First-principles data

With r²SCAN + spin-orbit coupling, we obtain for n-type conduction in Y2O2(CN2) (space group P63/mmc, No. 194) a thermopower at 900 K for a doping level of 1e+18 cm⁻³ of -658 μV K⁻¹, a thermopower at 900 K for a doping level of 1e+19 cm⁻³ of -461 μV K⁻¹, a thermopower at 900 K for a doping level of 1e+20 cm⁻³ of -273 μV K⁻¹ and a thermopower at 900 K for a doping level of 1e+21 cm⁻³ of -133 μV K⁻¹.
Calculations on n-type conduction in Engel's salt (KMgH9C2O10) with HSE06 + spin-orbit coupling yield a thermopower at 900 K for a doping level of 1e+18 cm⁻³ of -569 μV K⁻¹, a thermopower at 900 K for a doping level of 1e+19 cm⁻³ of -372 μV K⁻¹ and a thermopower at 900 K for a doping level of 1e+20 cm⁻³ of -185 μV K⁻¹.